{"formula": "a-Ca0.9B0.1O1.05/GaN heterojunction", "xc": "r2SCAN with hybrid band edges", "remark": "a learned potential made the glass; this method failed a lab check: barrier for electrons", "conduction-edge offset (Ca0.9B0.1O1.05 relative to GaN) [eV]": 1.50}